DFT results

formula, space group, case, method, remark, result
Si(100)(2×1)-Br (one Br atop each dimer atom) with 5.1 F per nm² substituted for Br, -, 1.18 nm² cell, r²SCAN+rVV10, from a provisional projection, mean F-Si ICOHP (added F bonded to 1 Si) -8.15 eV; mean F-Si bond order ICOBI (added F bonded to 1 Si) 0.67
amorphous indium gallium zinc oxide with an atomic ratio of In:Ga:Zn = 3:2:1, -, "O atom (bonded to 3 In; 2.82 Å from the defect) at an O vacancy holding one H (charge -1; as H on metal; the missing O was bonded to 4 In; nearest metals In at 1.9 Å, In at 2.1 Å, In at 2.4 Å, In at 2.9 Å and Ga at 3.5 Å)", LAK on r²SCAN geometries, "such values missed their lab check; a learned potential made the glass; it may ionize in a larger cell; metals trap two of the electrons, and in HSE06 such forms are almost never as stable as charge +1", quadrupole coupling C_Q of ¹⁷O 3.91 MHz
one substitutional hydrogen atom on the molybdenum sublattice 1.2 Å below the hexagonal MoSi2(10-11) surface terminated by silicon, -, "H sits at the side of the vacancy, whose formation is included", RPBE on rescaled rev-vdW-DF2 geometries, "the same calculation in rev-vdW-DF2 missed its lab check on pure metals; metastable, as the impurity lies lower away from the site", "substitution energy (H taken from gaseous ½ H2, Mo returned to solid Mo) 2.32 eV; segregation energy (from the like site 4.6 Å deep, negative if this site is favored) -1.23 eV"
amorphous In-Ga-Zn oxide (In:Ga:Zn = 2:1:2), -, "O atom (neighbours Ga at 1.89 Å (which has 5 O), Zn at 2.07 Å (3 O), Zn at 2.07 Å (4 O), Zn at 2.12 Å (5 O), Zn at 2.32 Å (4 O); 3.16 Å from the defect) at an O vacancy (charge 0; the missing O was bonded to 1 Ga and 3 Zn; nearest metals Zn at 1.2 Å, Ga at 1.9 Å, Zn at 2.3 Å, Zn at 2.6 Å and Zn at 3.6 Å)", LAK on r²SCAN geometries, such values missed their lab check; a learned potential made the glass, quadrupole coupling C_Q of ¹⁷O -2.78 MHz; field-gradient asymmetry η 0.65
rutile tin dioxide, P42/mnm, "complex formed by a tantalum dopant on a tin site and a tin vacancy, charge -2, spin 1/2, about C1 symmetry, nucleus: Ta with 6 O at 1.82 to 2.15 Å, part of the defect, 5.03 Å from the atom with the most spin", DD-PBE0 on HSE06 geometries, transition-metal guests' couplings missed their lab check; the isotropic part lacks core polarization, axial ¹⁸¹Ta hyperfine coupling b (A∥ = a + 2b) 0.08 MHz
bare HfO2(-111) in the monoclinic phase, -, "reaction ZnEt2 → ZnEt* + Et* (dissociative adsorption), 1.31 nm² cell", rev-vdW-DF2//r²SCAN+rVV10, r2SCAN+rVV10 missed its lab check on barriers; a higher saddle may lie on the way; a lower path may exist, activation barrier (from the adsorbed state) 0.63 eV; transition-state energy (relative to the separated reactants) -0.54 eV; reverse barrier 0.14 eV; overall barrier (largest rise from any state to a later one) 0.63 eV
acid hydrolysis of the Sn–N bond by aqueous H3O⁺ in the Sn(OH)3-NHSn(OH)3 cluster model of an oxidized tin nitride surface, -, "3 further explicit waters, etchant at 1 mol/L, hydrolysis", r²SCAN-D4/SMD//B3LYP-D4, "this method missed its lab check; rough, as its top isn't a saddle; the metal has fewer neighbors than in many solids, so may react far more easily than its film; the metal may hold too few waters; ωB97M-V's barriers on metals are below measured ones; forms with a further bridge, which can be much lower, were left out", "Gibbs energy barrier at 25 °C (largest rise from the reactants or any minimum reached first) 67.1 kJ/mol; log10 of the Eyring rate per bond in s⁻¹ (25 °C, 1 mol/L of etchant) 1.0"
Si3Ge (P-4m2) with N on 0.694% of the Si sites (2.5×10²⁰ cm⁻³), -, "ordered alloy, periodic array of neutral dopants, site beside 4 Si, at the undoped r2SCAN lattice, site symmetry m, no spin-orbit coupling", r²SCAN, not checked against measurements, energy of the conduction valley at 0.33 of the way from Γ to Z relative to the band edge (undoped host) 0.189 eV; change on doping in the energy of the conduction valley at 0.33 of the way from Γ to Z relative to the band edge 0.022 eV
amorphous InGaZnO4 (a-InGaZnO4), -, "O atom (neighbours Ga at 1.80 Å (which has 3 O), Ga at 1.86 Å (5 O), Zn at 2.00 Å (4 O); 3.19 Å from the defect) at an O vacancy holding one H (charge 0; as H on metal; the missing O was bonded to 2 Ga and 1 Zn; nearest metals Ga at 1.7 Å, Ga at 1.8 Å, Zn at 2.0 Å, Zn at 3.8 Å and In at 3.8 Å)", LAK on r²SCAN geometries, a learned potential made the glass; it may ionize in a larger cell; this form is never the stable one in HSE06, net s spin on the atom (in its PAW sphere) 0.007 electrons; net p spin on the atom (in its PAW sphere) 0.076 electrons
quartz (silica), P3221, "complex formed by an aluminum dopant on a silicon site and a zirconium dopant on a silicon site, net spin 2 μB at charge +1 and 1 μB at charge 0, in a metastable form at charge +1", HISS, the same atoms are lower as another defect; such values missed their lab check, vertical emission energy if radiative (electron capture at charge +1) 6.87 eV; vertical photoionization energy (hole release from charge +1) 2.10 eV
GaAs (F-43m) with a substitutional hafnium concentration of 1.4×10²¹ cm⁻³ (6.25% of the gallium sublattice), -, "periodic array of neutral dopants, at the undoped r2SCAN lattice, no spin-orbit coupling", LAK on r²SCAN geometries, not checked against measurements, mean energy of the second-lowest minority-spin Hf d level in the conduction band (above the valence band edge) 4.52 eV; bottom of the second-lowest minority-spin Hf d level in the conduction band (above the valence band edge) 4.13 eV; top of the second-lowest minority-spin Hf d level in the conduction band (above the valence band edge) 4.84 eV; filling of the second-lowest minority-spin Hf d level in the conduction band 0.0 %; share on Hf of the second-lowest minority-spin Hf d level in the conduction band 32 %
an O vacancy with added H near the interface of amorphous HfO2 on amorphous Al2O3, -, 0.1 Å into the amorphous Al2O3 from interface 1, HISS, one site in one model; the same calculation in HSE06 missed its lab check, transition level above valence band of amorphous HfO2 (+1/-1) 5.35 eV
HCO adsorbate on the Ru(10-15) slab with a pre-existing adlayer of 1.8 Cp rings/nm², -, 1.69 nm² cell, rev-vdW-DF2, -, net Bader charge on the adsorbate -0.84 e; work function change on adsorption 0.02 eV; highest harmonic wavenumber of the adsorbate 1832 cm-1
Nb2N, P-31m, "dissolved Sn, rich limits set by the pure elements or spontaneous vacancies, ignoring other compounds", optB86b-vdW on r²SCAN geometries, "not checked against measurements; a lower, disordered structure isn't counted; this route is in doubt", "equilibrium activation energy of diffusion as an interstitial, from its most stable site (Nb-rich) 5.71 eV; equilibrium activation energy of diffusion as an interstitial, from its most stable site (N-rich) 7.29 eV"
C on O's site near the interface of amorphous SiO2 on β-Ga2O3(-201), -, 3.2 Å into the β-Ga2O3 from interface 1, HSE, one site in one model; a metastable level; includes a wider rearrangement of the stack; this method missed its lab check, transition level above valence band of β-Ga2O3 (+3/+2) 1.86 eV; transition level above valence band of β-Ga2O3 (+2/+1) 3.36 eV
clean In-adatom InN(0001)-(2×2) surface, -, "neutral Zn atom on In's site, 1.30 nm² cell", r²SCAN+rVV10, "this method missed its lab check; includes a rearrangement of the surface; the polar slab has an unscreened field; the reference's carrier lies at the surface, so it depends on that one's depth", segregation energy from the fifth atomic layer to the top atomic layer (a site that bears an adatom) (negative if favourable) -0.83 eV
As vacancy near the heterointerface of In0.5Al0.5As grown pseudomorphically on In0.5Ga0.5As(001), -, "9.5 Å into the In0.5Ga0.5As from interface 2, at a site bonded to 2 Ga + 2 In", HISS, one site in one model; one charge is only metastable; the defect moves or rebonds away from this site; not converged with the cell's size; the same calculation in HSE06 missed its lab check, transition level above valence band of In0.5Ga0.5As (-1/-3) 1.28 eV; transition level above valence band of In0.5Ga0.5As (-2/-3) 1.14 eV
zinc blende gallium arsenide, F-43m, "rhodium dopant on a gallium site, net spin 2 μB at charge 0 and 3 μB at charge -1", HSE06 + one-dimensional multiphonon theory, "the spin is unsure; the carrier changes its orbital on the way; from an extrapolated curve; other routes probably dominate; such values missed their lab check badly, and real capture can be far faster", direct multiphonon capture cross-section at 300 K (hole capture at charge -1) 1.2e-19 cm²; direct multiphonon capture cross-section at 150 K (hole capture at charge -1) 3e-22 cm²; direct multiphonon capture cross-section at 450 K (hole capture at charge -1) 3.7e-18 cm²; direct multiphonon capture coefficient at 300 K (hole capture at charge -1) 1.9e-12 cm³/s; activation energy of the capture cross-section near 300 K (hole capture at charge -1) 0.23 eV
amorphous Ga2O3 (a-Ga2O3), -, "O atom (bonded to 3 Ga at 1.86 to 1.95 Å), defect-free, quenched sample 7", r²SCAN with semicore states, such values missed their lab check; a learned potential made the glass, quadrupole coupling C_Q of ¹⁷O 5.08 MHz
lone Au ad-atom on Mo(100), -, -, r²SCAN+rVV10, this method missed its lab check on barriers; probably depends on the cell's size; the slab's magnetism may be an artefact, barrier for exchange with a surface atom 1.216 eV
ZB indium phosphide, -, "sodium dopant on an indium site, charge -1, spin 1/2, about C3v symmetry, nucleus: P with 3 In at 2.55 to 2.56 Å and 1 Na at 2.79 Å, with the most spin", HSE, the isotropic part lacks core polarization, isotropic ³¹P hyperfine coupling a 118 MHz; axial ³¹P hyperfine coupling b (A∥ = a + 2b) 225 MHz
"SiOₓ (amorphous, x = 1.75, cell formula Si40O70)", -, "reaction Si-O + HCl → Si-Cl + H-O of one molecule with one Si-O bond, at one 1.62 Å bond picked as typical, with the attacked Si bonded to 4 O, and the leaving O to 2 Si at an angle of 127° to the bond", rev-vdW-DF2 on r²SCAN+rVV10 geometries, the same calculation in r2SCAN+rVV10 missed its lab check on reaction energies; the glass is a bond-switching model, "reaction energy (from the free gas and the empty glass, negative if favourable) 1.18 eV"
monoclinic ZrO2, P21/c, "Ti on Zr's site next to interstitial O, charge +1, spin 1/2, about C1 symmetry", DD-PBE0 on HSE06 geometries, -, net spin on all the O atoms 1.03 electrons; net spin on all the Ti atoms -0.01 electrons; net spin on all the Zr atoms -0.02 electrons
amorphous indium gallium zinc oxide with an atomic ratio of In:Ga:Zn = 5:1:6, -, "O atom (bonded to 4 In; 3.17 Å from the defect) at an O vacancy (charge 0; the missing O was bonded to 2 In and 2 Zn; nearest metals In at 1.7 Å, Zn at 1.7 Å, In at 2.4 Å, Zn at 2.7 Å and Zn at 3.1 Å)", r²SCAN, not checked against measurements; a learned potential made the glass; with the core hole its sign may differ, initial-state O 1s binding-energy shift (relative to its element's mean in the defect-free film) -0.07 eV; initial-state O 1s binding-energy shift (relative to the same atom without the defect) -0.23 eV
non-crystalline LaAlO3, -, "reaction Al-O + H2O → Al-OH + H-O of one molecule with one Al-O bond, at one 1.71 Å bond picked for a low transition state, with the attacked Al bonded to 4 O, and the leaving O to 1 Al and 2 La at angles of 128° and 130° to the bond, in the product", r²SCAN+rVV10, a learned potential made the glass; other bonds change too; the attacked bond doesn't fully break, distance from the attacked Al to the leaving O 1.82 Å; distance from the attacked Al to the molecule's O 1.86 Å; distance from the molecule's O to the transferred H 3.31 Å; distance from the leaving O to the transferred H 0.99 Å
amorphous indium-gallium oxide (1:1 In:Ga), -, "In atom (bonded to 6 O; 3.92 Å from the defect) at interstitial H (charge -1; as a hydroxyl; nearest metals Ga at 2.3 Å, In at 2.6 Å, In at 2.7 Å, Ga at 2.7 Å and Ga at 2.7 Å)", HSE06 on r²SCAN geometries, "such values missed their lab check, which had only other elements; a learned potential made the glass; metals trap two of the electrons, and in HSE06 such forms are almost never as stable as charge +1; includes a lasting rearrangement of the glass", quadrupole coupling C_Q of ¹¹⁵In 134 MHz
amorphous indium-zinc oxide (2:1 In:Zn), -, "O atom (bonded to 4 In; 2.56 Å from the defect) at an O vacancy holding one H (charge +1; as H on metal; the missing O was bonded to 4 In; nearest metals In at 1.9 Å, In at 2.1 Å, In at 2.4 Å, In at 2.6 Å and In at 3.3 Å)", HSE06 on r²SCAN geometries, such values missed their lab check; a learned potential made the glass, quadrupole coupling C_Q of ¹⁷O 1.80 MHz
diamond-cubic germanium, Fd-3m, "complex formed by substitutional carbon and substitutional silicon, at the measured lattice, charge 0, C3v symmetry, local vibrational mode: the 4th highest of 4", r²SCAN, -, "share of the mode's kinetic energy (on a Ge 2.13 Å from the defect's C, the lower in share of 2 such) 0.03; share of the mode's kinetic energy (on a Ge 2.14 Å from the defect's C) 0.03; angle of the motion from a ⟨111⟩ direction (for the defect's Si) 0 degrees"
amorphous indium gallium zinc oxide with an atomic ratio of In:Ga:Zn = 1:1:4, -, "O atom (of a hydroxyl; neighbours Zn at 1.99 Å (which has 4 O), Ga at 2.01 Å (4 O), Zn at 2.25 Å (4 O); H at 0.992 Å; 0.99 Å from the defect) at interstitial H (charge +1; as a hydroxyl; nearest metals Zn at 2.4 Å, Ga at 2.4 Å, Zn at 2.6 Å, In at 2.7 Å and Ga at 3.3 Å)", r²SCAN, "not checked against measurements; a learned potential made the glass; includes a lasting rearrangement of the glass; without the cell's charged background, about 0.2 eV higher per unit of positive charge; with the core hole its sign may differ", initial-state O 1s binding-energy shift (relative to its element's mean in the defect-free film) 0.96 eV; initial-state O 1s binding-energy shift (relative to the same atom without the defect) 1.44 eV
hexagonal gallium nitride, -, "complex formed by the hydrogen interstitial and a native nitrogen interstitial, net spin 0 μB at charge +2 and 1 μB at charge +1", DD-r²SCAN, a lower electronic state was found; the pair isn't bound at some charges; such values missed their lab check, vertical emission energy if radiative (electron capture at charge +2) 2.42 eV; vertical photoionization energy (hole release from charge +2) 1.27 eV
Si_Hf near the o-Hf0.5Zr0.5O2(100)/a-SiO2 interface, -, "6.3 Å into the orthorhombic Hf0.5Zr0.5O2 from interface 1, at a site bonded to 7 O, Fermi level at the VBM of orthorhombic Hf0.5Zr0.5O2, against Si and hcp Hf", HISS, one site in one model; a hybrid's energy for a metal is a doubtful reference; not checked against measurements, formation energy (charge +2) 1.34 eV; formation energy (charge +1) 3.22 eV; formation energy (charge 0) 4.70 eV; formation energy (charge -1) 10.53 eV; formation energy (charge -2) 16.30 eV
β-Si3N4(0001) with respective NH2 and NH surface densities of 6.0 and 6.0 nm⁻², -, "reaction Ga-N-H* + SiH2Cl2 → Ga-N-SiH2Cl* + HCl (next cycle's ligand exchange; following N-H* + GaMe3 → N-GaMe2* + CH4 and then N-GaMe2* + NH3 → N-GaMe(NH2)* + CH4 and then N-GaMe(NH2)* + NH3 → N-Ga(NH2)2* + CH4; the grafted Ga is bonded to one N and one NH2 of the surface), 1.50 nm² cell", transition-state theory on r²SCAN+rVV10, this method missed its lab check on barriers; a higher saddle may lie on the way; the products lie above the transition state, "log10 of the rate of crossing the barrier in s⁻¹ (from the gas at 1 Torr, per free site, 300 °C) 3.4; log10 of the rate of crossing the barrier in s⁻¹ (from the gas at 1 Torr, per free site, 400 °C) 3.1; log10 of the rate constant of crossing the barrier in s⁻¹ (from the adsorbed state, 100 °C) -1.2; log10 of the rate constant of crossing the barrier in s⁻¹ (from the adsorbed state, 200 °C) 1.9; log10 of the rate constant of crossing the barrier in s⁻¹ (from the adsorbed state, 300 °C) 3.9; log10 of the rate constant of crossing the barrier in s⁻¹ (from the adsorbed state, 400 °C) 5.3"